According to r²SCAN+U, Ba3LaFe2O9 (P-3m1, No. 164) has an elastic shear modulus of 61.9 GPa, an elastic modulus of 158 GPa, a lateral contraction ratio ν of 0.27, a D_calc of 6.30 g/cm3, a bulk modulus of elasticity of 115 GPa and a universal anisotropy index A^U of 0.14.